CoPt3Ni3 (space group Imm2), on the lattice of CoAu3Ni3 by HSE06 hybrid DFT => calculated band gap Eg 0.00 eV
In4AlN3As2 (space group #8), -1% [010] uniaxial strain by HSE06 hybrid DFT => calculated band gap Eg 0.00 eV
PtZn7Ag (space group #42) by r2SCAN meta-GGA => calculated band gap Eg 0.00 eV
In2Al3P5 (space group #160), (10-10) biaxial strain, ε = +0.75% by DFT (PBEsol) => calculated band gap Eg 0.94 eV
2H-Ge, applied [0001]–[1-100] shear of +1.5% by HSE06 hybrid DFT => calculated band gap Eg 0.33 eV
Hf3Zr3N2 (space group R32), at 9 GPa by LAK => calculated band gap Eg 0.00 eV
Sn2WMoS8 (space group #156), -1.5% [1-100] uniaxial strain by r2SCAN0 (remark: doubtful: the step to a band edge, which was taken from another method's bands, may not hold here) => calculated band gap Eg 0.96 eV
C7H6N4O (space group #2) by HSE06+D3 => calculated band gap Eg 3.12 eV